Calculated properties

Compound & Case & Method & Remark & Number of free electrons per dopant \\
\hline
2H-WSe2 (P63/mmc) with Cl on 1% of the Se sites (3.2×10²⁰ cm⁻³) & bulk layered crystal, periodic array of neutral dopants, at the undoped r2SCAN+rVV10 lattice, no spin-orbit coupling & r2SCAN on r2SCAN+rVV10 geometries & not checked against measurements & 1 \\
R3m InGaZnO4 with Ta substituted for 6.25% of the Zn atoms (7.7×10²⁰ cm⁻³) & crystalline, separate Ga and Zn layers, periodic dopants (q = 0, site sym. m), undoped r2SCAN cell, w/o SOC & LAK on r2SCAN geometries & not checked against measurements & 3 \\
AlAs (F-43m) with Se replacing 1.56% of the As atoms (3.4×10²⁰ cm⁻³) & periodically doped with neutral impurities, r2SCAN cell parameters from before doping, excluding SOC & r²SCAN & not checked against measurements & 1 \\
InN (space group P63mc) with 2.78% S occupancy of the N sites (8.9×10²⁰ S atoms per cm³) & periodically doped with neutral impurities, r2SCAN cell parameters from before doping, excluding SOC & TASK on r2SCAN geometries & not checked against measurements & 1 \\
InN (P63mc) with Se on 6.25% of the N sites (2.0×10²¹ cm⁻³) & periodic array of neutral dopants, at the undoped r2SCAN lattice, no spin-orbit coupling & r²SCAN & not checked against measurements & 1 \\
hexagonal ZnO (P63mc) with V substituting for 6.25% of the Zn atoms (2.6×10²¹ cm⁻³) & periodically doped with neutral impurities, r2SCAN cell parameters from before doping, excluding SOC & LAK on r2SCAN geometries & not checked against measurements; one dopant per cell can't show mixed charge states & 1 \\
substitutionally F-doped Zn2SnO4 (P4122) (3.12% of O sites, 1.5×10²¹ cm⁻³) & periodic array of neutral dopants, site beside 3 Zn and 1 Sn, at the undoped r2SCAN lattice, site symmetry 1, no SOC & TASK on r2SCAN geometries & not checked against measurements; another form is close in energy, and other methods may prefer it & 1 \\
MgZnO2, Pmc2₁ phase, with 6.25% of Zn replaced by Sb (1.3 × 10^21 cm^-3) & long-range-ordered alloy, q = 0 dopant with periodic images, r2SCAN lattice of the undoped host, site point group m, no SOC & LAK on r2SCAN geometries & not checked against measurements; another form is close in energy, and other methods may prefer it; one dopant per cell can't show mixed charge states & 1 \\